Formula & Symmetry & Functional & Lowest optical-branch frequency at the BZ center (negative for an imaginary mode) [cm-1] \\
\hline
ordered In$_{0.2}$Ga$_{0.8}$P$_{0.2}$As$_{0.8}$ & Imm2, no. 44 & GGA-PBEsol & 47.69 \\
Ca-Mg-Al compound Ca$_{5}$Mg$_{4}$Al & P4/mmm, no. 123 & PET-OMat-S (machine-learned potential) & 62.03 \\
Y-Pd compound Y$_{3}$Pd$_{2}$ & P4/mbm, no. 127 & GGA-PBEsol & 60.71 \\
Y-Ni-Zn-Al compound Y$_{3}$NiZn$_{2}$Al$_{3}$ & P$\bar{6}$2m, no. 189 & GGA-PBEsol & 118.2 \\
Co-Au-Cu-Sn compound CoAuCu$_{4}$Sn$_{6}$ & P$\bar{3}$m1, no. 164 & MACE-MPA-0 (machine-learned potential) & 37.71 \\
Zr2Ag4Zn3 & Fmmm & GGA-PBEsol & 62.45 \\
Hf-Ag-Cu compound Hf$_{2}$AgCu & P4mm, no. 99 & MACE-MPA-0 (machine-learned potential) & 101.5 \\
Ca$_{6}$NiAs$_{2}$ (calcium nickel arsenide) & P$\bar{6}$2m, no. 189 & PET-OMat-S (machine-learned potential) & 68.98 \\